Simulation summary

When neutral O_i in Ba3FeO9Sn2 (#164) (30-atom supercell, referenced to the pure elements) is calculated with HSE06 (remark: doubtful: it includes the strain energy of another functional's geometry), the defect formation energy is 1.23 eV.